Ni₄ScH₄ in I4/m, no. 87
functional: PET-OMAD, Reuss's bound at 300 K (on a structure that the potential relaxed and DFT didn't)
Reuss-averaged bulk modulus B_R at 300 K (ML potential): 116 GPa

NbIrGe in F-43m
functional: PET-OMAD, Reuss's bound at 300 K (on a structure that the potential relaxed and DFT didn't)
Reuss-averaged bulk modulus B_R at 300 K (ML potential): 181 GPa